rev-vdW-DF2//r²SCAN+rVV10 predicts that the etch step *RuO3 + *F → RuO3F(g) (the Ru is an adatom, and takes F from the terrace) on Ru(0001) with 1.0 F per nm² on its terrace (1.01 nm² cell) (remark: not checked against measurements; a structure isn't fully relaxed) has a ΔE$_{r}$ to the lowest-energy adsorbed product found of 0.29 eV.